Simulation summary

the gas-phase reaction As(nPr)Cl2 → AsCl2 + nPr | r²SCAN-D4//PBE0-D3(BJ) | DH_298 (bond dissociation enthalpy) 231.9 kJ/mol
gas-phase reaction Hf(NH2)2(NMe2)2 → Hf(NH2)2(NMe2) + NMe2 | PBE0-D3(BJ) (remark: not checked against measurements) | DH_298 (bond dissociation enthalpy) 368.6 kJ/mol | ΔS(298 K, 1 bar) for the reaction 185 J/(mol K)
gas-phase reaction InMe2(OtBu) → InMe2 + OtBu | ωB97M-V//PBE0-D3(BJ) (remark: not checked against measurements) | DH_298 (bond dissociation enthalpy) 339.0 kJ/mol | Gibbs energy change on reaction at 298 K and 1 bar 285 kJ/mol | Gibbs energy change on reaction at 500 K and 1 bar 245 kJ/mol | Gibbs energy change on reaction at 700 K and 1 bar 206 kJ/mol
the gas-phase reaction HfF2(OH)2 → HfF(OH)2 + F | ωB97M-V//PBE0-D3(BJ) (remark: not checked against measurements) | DH_298 (bond dissociation enthalpy) 665.8 kJ/mol | Gibbs energy change on reaction at 298 K and 1 bar 626 kJ/mol | Gibbs energy change on reaction at 500 K and 1 bar 599 kJ/mol | Gibbs energy change on reaction at 700 K and 1 bar 573 kJ/mol
gas-phase reaction Mg(OH)2 → Mg(OH) + OH | ωB97M-V//PBE0-D3(BJ) (remark: not checked against measurements) | DH_298 (bond dissociation enthalpy) 455.7 kJ/mol | Gibbs energy change on reaction at 298 K and 1 bar 416 kJ/mol | Gibbs energy change on reaction at 500 K and 1 bar 389 kJ/mol | Gibbs energy change on reaction at 700 K and 1 bar 362 kJ/mol
gas-phase reaction RhCp(CO)(py) → RhCp(py) + CO, py: pyridine | ωB97M(2)//PBE0-D3(BJ) (remark: not checked against measurements) | DH_298 (bond dissociation enthalpy) 115.0 kJ/mol
the gas-phase reaction Ru(C6H6)(chd) → Ru(C6H6) + chd, chd: 1,3-cyclohexadiene | ωB97M(2)//PBE0-D3(BJ) (remark: not checked against measurements; far from the other functionals) | DH_298 (bond dissociation enthalpy) 397.0 kJ/mol
the gas-phase reaction ZrCpH3 → ZrCpH2 + H | ωB97M(2)//PBE0-D3(BJ) (remark: not checked against measurements) | DH_298 (bond dissociation enthalpy) 306.5 kJ/mol
gas-phase reaction SiF2Cl2 → SiFCl2 + F | PBE0-D3(BJ) | DH_298 (bond dissociation enthalpy) 629.2 kJ/mol | ΔS(298 K, 1 bar) for the reaction 153 J/(mol K)
gas-phase reaction Ge(thd)2 → Ge(thd) + thd, thd: 2,2,6,6-tetramethyl-3,5-heptanedionato | r²SCAN-D4//PBE0-D3(BJ) (remark: not checked against measurements) | DH_298 (bond dissociation enthalpy) 348.8 kJ/mol
gas-phase reaction SCl2 → SCl + Cl | r²SCAN-D4//PBE0-D3(BJ) (remark: not checked against measurements) | DH_298 (bond dissociation enthalpy) 254.6 kJ/mol
gas-phase reaction In(CF3)Cl2 → In(CF3)Cl + Cl | ωB97M-V//PBE0-D3(BJ) (remark: not checked against measurements) | DH_298 (bond dissociation enthalpy) 370.3 kJ/mol | Gibbs energy change on reaction at 298 K and 1 bar 332 kJ/mol | Gibbs energy change on reaction at 500 K and 1 bar 305 kJ/mol | Gibbs energy change on reaction at 700 K and 1 bar 277 kJ/mol